Computed values

LAK predicts that NiPt<sub>2</sub>Ti<sub>3</sub>Si<sub>3</sub> in P3m1 (uniaxially strained by +1% along [11-20]) has a hole mass (harmonic mean over directions) of 1.734 m_e. PBEsol predicts that Na8SF6 in R-3 (on the lattice of Ag8SF6) (remark: doubtful) has a hole mass (harmonic mean over directions) of 4.787 m_e. PBEsol gives wolframite WNiO<sub>4</sub> (under 4 GPa pressure) (remark: doubtful: the gap is so narrow that the bands may be inverted) a hole mass (harmonic mean over directions) of 1.507 m_e. SCAN+rVV10 predicts that SrCaCr2O8 in I-4m2 (remark: doubtful) has a hole mass (harmonic mean over directions) of 4.709 m_e. LDA predicts that In<sub>3</sub>Se<sub>2</sub>S in P3m1 (remark: doubtful: the gap is so narrow that the bands may be inverted) has a hole mass (harmonic mean over directions) of 0.101 m_e. r2SCAN+D3(BJ) predicts that PaRbF<sub>6</sub> in Cmme (under 2.5 GPa pressure) (remark: doubtful: two programs disagree under rVV10) has a hole mass (harmonic mean over directions) of 4.151 m_e. PBEsol predicts that Al<sub>4</sub>PBiSb<sub>2</sub> in I-42m has a hole mass (harmonic mean over directions) of 0.155 m_e. WC gives tetragonal perovskite NbKO<sub>3</sub> (sheared by +5.4% between the [110] and [001] axes) (remark: doubtful) a hole mass (harmonic mean over directions) of 1.507 m_e. r2SCAN gives tetragonal scheelite NbLuO<sub>4</sub> a hole mass (harmonic mean over directions) of 2.052 m_e. PBEsol predicts that a sheet of GeBiSbTe4 has a hole mass (harmonic mean over directions) of 0.325 m_e. MS-PBEl predicts that URb<sub>2</sub>O<sub>4</sub> in Cmmm has a hole mass (harmonic mean over directions) of 3.687 m_e. vdW-DF2 predicts that ZnAg<sub>2</sub>Cl<sub>4</sub> in Ama2 has a hole mass (harmonic mean over directions) of 2.348 m_e. r2SCAN gives SiSn in P3m1 ((0001) plane strained biaxially by -0.75%) a hole mass (harmonic mean over directions) of 0.135 m_e, an energy relative to the unstrained cell of 1.493 meV/atom and a mean in-plane stress, positive in tension of -1.177 GPa. TASK gives Mn<sub>3</sub>Mg<sub>3</sub>Se<sub>2</sub>Te<sub>4</sub> in P3m1 a hole mass (harmonic mean over directions) of 0.409 m_e and a largest spin moment on one atom of 4.495 μB. rev-vdW-DF2 gives WMoAs2Br2 in P3m1 (-1% equibiaxial strain in (0001)) a hole mass (harmonic mean over directions) of 1.391 m_e, an energy relative to the unstrained cell of 2.560 meV/atom and a mean in-plane stress, positive in tension of -1.926 GPa. PBEsol predicts that MoSr<sub>2</sub>CdO<sub>5</sub> in Immm (remark: doubtful) has a hole mass (harmonic mean over directions) of 0.572 m_e. rev-vdW-DF2 gives Al<sub>6</sub>Te<sub>2</sub>Se<sub>3</sub>S in P3m1 a hole mass (harmonic mean over directions) of 0.345 m_e, a shear modulus (Hill average) of 17.69 GPa, a Young's modulus (Hill average) of 44.00 GPa, an elastic constant C11 of 85.48 GPa and an elastic constant C12 of 22.33 GPa. r2SCAN+D3(BJ) predicts that C<sub>2</sub>Cl<sub>6</sub>Zn in P2<sub>1</sub>/c (under 2 GPa pressure) (remark: doubtful) has a hole mass (harmonic mean over directions) of 1.551 m_e. r2SCAN-L gives C<sub>6</sub>H<sub>6</sub>IAs in P2<sub>1</sub>/m (remark: doubtful) a hole mass (harmonic mean over directions) of 3.179 m_e. vdW-DF3-opt2 gives CTe<sub>2</sub> in P4<sub>2</sub>/mnm a hole mass (harmonic mean over directions) of 0.480 m_e. PBEsol predicts that ZrK<sub>2</sub>PoO<sub>6</sub> in Fm-3m (remark: doubtful) has a hole mass (harmonic mean over directions) of 1.430 m_e. MN15-L predicts that Cs3TaSe4 in No. 121 (remark: doubtful) has a hole mass (harmonic mean over directions) of 2.381 m_e. r2SCAN gives AlGaInScAs<sub>4</sub> in Pm (under 2 GPa pressure) a hole mass (harmonic mean over directions) of 0.196 m_e. r2SCAN+SOC gives C<sub>4</sub>H<sub>24</sub>F<sub>12</sub>N<sub>12</sub>Zr<sub>2</sub> in P-1 (remark: doubtful: the cell may not be fully relaxed) a hole mass (harmonic mean over directions) of 5.041 m_e.